crystal	symmetry	case	theory	remark	result
amorphous SiO2 surface bearing 4.1 OH groups per nm²	-	reaction O-H* + Ru(dmbd)(CO)3 → O-Ru(CO)3(dmbd·H)* (Ru(dmbd)(CO)3 = tricarbonyl(2,3-dimethylbutadiene)ruthenium) at a full inhibitor layer of acetic acid (bound by AcOH + OH* → C2H3O2* + H2O; 3.4 per nm²), 1.45 nm² cell, gas at 10 Pa	transition-state theory on HSE06-D3(BJ)//r2SCAN+rVV10	not checked against measurements; one patch of a glass that a learned potential made; the slab has a lower form; with estimated vibrations	log10 of the net rate per site in s⁻¹ at 150 °C, ignoring competing reactions -26.5; log10 of the net rate per site in s⁻¹ at 250 °C, ignoring competing reactions -21.5; log10 of the net rate per site in s⁻¹ at 350 °C, ignoring competing reactions -18.1
amorphous InGaZnO4 (a-InGaZnO4)	-	O atom (bonded to 1 In, 1 Ga and 1 Zn; 3.03 Å from the defect) at an O vacancy (charge 0; the missing O was bonded to 2 In and 1 Zn; nearest metals In at 1.7 Å, In at 2.0 Å, Zn at 2.6 Å, Ga at 3.4 Å and Ga at 3.7 Å)	DFT-r2SCAN	such values missed their lab check; a learned potential made the glass	C_Q (e²qQ/h) of ¹⁷O 5.11 MHz; EFG tensor asymmetry 0.36
the gas-phase dissociation Zn(acac) → Zn + acac	-	acac: acetylacetonato	B2GP-PLYP-D3(BJ)//ωB97X-D3(BJ)	not checked against measurements	bond cleavage energy at 0 K 1.82 eV
amorphous In-Ga oxide (In:Ga = 2:1)	-	In atom (neighbours O at 2.09, 2.12, 2.17, 2.18, 2.19 and 2.26 Å; nearest metal Ga at 2.87 Å; 2.56 Å from the defect) at interstitial H (charge +1; as a hydroxyl; nearest metals In at 2.6 Å, In at 2.6 Å, In at 2.9 Å, In at 3.2 Å and Ga at 3.4 Å)	DFT-r2SCAN	such values missed their lab check, which had only other elements; a learned potential made the glass	C_Q(¹¹⁵In) -142 MHz; EFG tensor asymmetry 0.60
SiBr3I* → SiBr2I* + Br* on the Si-terminated tetragonal WSi2(112) surface	-	-	optB88-vdW//rev-vdW-DF2	the same calculation in rev-vdW-DF2 missed its lab check; the barrier may be far too high, as the path may not begin at the reactant's lowest pose; the saddle is mainly another motion than the bond's breaking	transition-state energy referenced to the vapour-phase reactant -0.52 eV
fcc metallic silver	-	vacancy-assisted diffusion of substitutional ruthenium on silver sites, path: the lowest for long-range travel	DFT-r2SCAN	a rival form or path lies close; the same calculation in PBEsol missed its lab check	ΔP_min, lowest principal value of the transition-state elastic dipole tensor less the orientational average of the ground-state one (P > 0 for expansion) -0.2 eV; middle eigenvalue of ΔP = P_saddle − ⟨P_ground state⟩, with ⟨ ⟩ the average over orientations (positive for lattice expansion) 0.2 eV; highest principal value of the activation elastic dipole tensor (saddle point minus orientation-averaged ground state, positive for expansion) 6.9 eV
uncovered (111) face of CoSi2 with a terminal silicon–cobalt–silicon trilayer	-	surface Co atom (bonded to 7 Si, and to Ti of the adsorbate; 0.6 Å below the adsorbate-free surface's top heavy atom) beside intact adsorbed Ti(NMe2)4, coverage 0.91 per nm²	RPBE ΔSCF on r2SCAN+rVV10 geometries	its lab check passed, but had no case like this; its calibration, in a metal, may not carry over	BE(Co 2p3/2) relative to the Fermi edge with single-line experimental calibration 778.41 eV
*CH2C(O)CHC(CH)O → *CH2C(O)CHC(C)O + *H over Mo(321)	-	-	harmonic transition-state theory on RPBE//rev-vdW-DF2	-	log10(k1/s⁻¹), forward step, T = 200 °C 10.7; log10(k1/s⁻¹), forward step, T = 300 °C 11.2; log10(k1/s⁻¹), forward step, T = 400 °C 11.5; log10 of the reverse rate constant in s⁻¹ at 300 °C, per site at unit coverages 4.6
gaseous [BH2(NEt2)]2	-	-	PBE0-D3(BJ)	-	R(B-H), central atom-ligand 1.207 angstrom; R(B-N), central atom-ligand 1.597 angstrom; IAO net atomic charge on the central boron atom -0.11 e; Q_Bader of the central B 1.97 e; interatomic distance between the two central atoms 2.176 angstrom
HfN	Fm-3m	Co migration by the vacancy mechanism, on Hf's site, paired with a vacancy of Hf	DFT-r2SCAN	-	q_Bader(Co) at the transition state 0.65 e; magnetic moment of Co at the transition state 1.78 μB; relaxation volume at the saddle point 0.8 Å^3; nearest cobalt-nitrogen distance at the transition state 2.05 angstrom
Hf-substituted perovskite SrTiO3 (1 Hf on Ti sites per 4 formula units)	-	(001) film at +3% biaxial strain, space group P2, pseudocubic axes a ≤ b	r2SCAN+rVV10	not checked against measurements; for one orientation of the dopants; omits the quantum motion that keeps real SrTiO3 non-polar; includes local shifts around the defects	average Ti polar off-centering along a 0.135 angstrom; site-averaged Ti polar displacement δb 0.135 angstrom; mean polar off-centring of titanium along the c axis 0.000 angstrom
reaction IrCp(CO)* → Ir(Cp)* + CO* on Ir(111)	-	-	harmonic transition-state theory on optB88-vdW//rev-vdW-DF2	the same calculation in rev-vdW-DF2 missed its lab check on barriers	log10(k1/s⁻¹), forward step, T = 200 °C 12.1; log10(k1/s⁻¹), forward step, T = 300 °C 12.2; log10(k1/s⁻¹), forward step, T = 400 °C 12.3; log10 of the reverse rate constant in s⁻¹ at 300 °C, per site at unit coverages 8.0
Si(111) with each surface Si atom capped by one hydrogen atom	-	reaction Si-H* + SiCl4 → Si-SiCl3* + HCl (ligand exchange on a hydrogen-ended surface), 1.15 nm² cell	RPBE//r2SCAN+rVV10	not checked against measurements	ΔE_ads of the pre-reaction complex (negative when bound) 0.14 eV; energy of reaction ΔEr (reactants and products both separated) 0.99 eV; ΔE_rxn (separated reactants → separated products, best site found) 0.96 eV; energy change on going from infinitely separated reactants to surface-bound products, before any desorb 1.05 eV; E_des of the gas-phase product -0.06 eV
amorphous Al2O3 with 7.2 OH per nm²	-	C atom (in C2H4O; bonded to H, O and C, and to O of the surface) of reacted MeCHO (bonded to the surface, from which H2O came loose), coverage 0.90 per nm²	r2SCAN+rVV10	one small patch, and a learned potential made the glass; the surface is metastable, as it has a lower form; other products may be lower	bond length d(C-H) 1.10 angstrom; bond length d(C-O) 1.45 angstrom; C–C bond length 1.51 angstrom; bond length between adsorbate C and surface O 1.38 angstrom; height above the topmost non-hydrogen atom of the adsorbate-free surface -0.9 angstrom
a single Au adatom on Au(111)	-	-	transition-state theory on PBEsol with r2SCAN+rVV10's prefactor	the same calculation in r2SCAN+rVV10 missed its lab check on barriers	jump rate per path along the easiest diffusion direction at 25 °C 5.7e+09 s⁻¹; jump rate per path along the easiest diffusion direction at 100 °C 1.7e+10 s⁻¹; jump rate per path along the easiest diffusion direction at 250 °C 6.1e+10 s⁻¹
gaseous GeMe3(CF3)	-	name: trimethyl(trifluoromethyl)germane	binary-encounter-Bethe (BEB) theory on Hartree-Fock orbitals with an ωB97M-V threshold	not checked against measurements	total electron ionization (EI) cross-section maximum 15.6 Å²; electron energy at which the ionization cross section peaks 85 eV
an isolated pair of neutral W atoms	-	lowest electronic state found, the interaction energy over the bare nuclei's repulsion	scalar-relativistic r2SCAN	not checked against measurements	screening function at an interatomic distance of 0.45 Å 0.0413; screening function at an interatomic distance of 0.5 Å 0.0322; screening function at an interatomic distance of 0.6 Å 0.0196; screening function at an interatomic distance of 0.7 Å 0.0123; screening function at an interatomic distance of 0.8 Å 0.00789; screening function at an interatomic distance of 0.9 Å 0.00512
lone molybdenum adatom on a pseudomorphic Cu monolayer film on Ru(0001)	-	-	DFT-PBEsol	the same calculation in r2SCAN+rVV10 missed its lab check on metal adatoms; the adatom is metastable, as it's lower once it enters or rearranges the surface; it's partly embedded in the top layer; the added element's arrangement is assumed	Ead, free-atom reference (negative for exothermic adsorption) -4.220 eV
polar o-phase (Pca21) ZrO2 (111) film with 5 layers of metal ions and vacuum on both sides	-	polar axis c, with 2 × (O replaced by 2 F) on each face per 46 Å² cell	r2SCAN+rVV10	not checked against measurements; includes the effect of the field from its faces' net charge; it may have no barrier to the lower form; only metastable	excess normal force per unit width per face along the 7.17 Å cell edge (positive in tension) -0.47 N/m; half the slab's total excess 2D stress perpendicular to the 7.17 Å lattice vector (tensile positive) 0.97 N/m; magnitude of the shear component of the excess stress per face along the 7.17 Å axis 0.53 N/m
wurtzite ZnO with Cd on 8.33% of the cation sites	-	stress-free, one quasi-random Zn44Cd4O48 cell, single domain	DFT-PBEsol	the same calculation in r2SCAN+rVV10 missed its lab check; the gap is narrow, which makes responses unsure	d33 piezoelectric coefficient 13.3 pm/V; d31 piezoelectric coefficient -6.6 pm/V; d15 piezoelectric coefficient -14.9 pm/V; d33,f with in-plane substrate clamping, along c 6.27 pm/V
the aqueous cleavage of the Si-O bond of Si(OH)2-O in the ring Si(OH)2O(Si(OH)2O) (a cluster model of strained SiO2) by HF with H3O⁺	-	3 further explicit waters, etchant at 1 mol/L, its parts already together, an alternative to the lowest path found, associative path	LC-ωPBE-D3(BJ)/SMD//B3LYP-D4	this method missed its lab check	Gibbs free energy of activation ΔG‡ at 25 °C for the greatest climb from the reactants or any previously reached minimum 39.8 kJ/mol
star-C4 adsorbed on Ru/Si-terminated CsCl-type RuSi(110)	-	star-C4: three bare carbon atoms around a fourth	rev-vdW-DF2	-	net Bader charge of the adsorbate -3.39 e; work function shift on adsorption at 1 adsorbate per 0.97 nm² 0.09 eV; largest harmonic frequency of the adsorbed species 1079 cm-1
gas-phase ion-pair formation e⁻ + InH2Et → InH2⁻ + C2H5⁺ + e⁻	-	-	ωB97M-V//ωB97X-D3(BJ)	not checked against measurements	thermochemical threshold at 0 K 9.15 eV
the reaction AlI3* → AlI2* + I* on Al/Rh-terminated RhAl(110)	-	-	rev-vdW-DF2	this method puts whole depositions too far uphill; a pose with a barely broken bond is lower	ΔEr (each adsorbed species calculated separately) -0.28 eV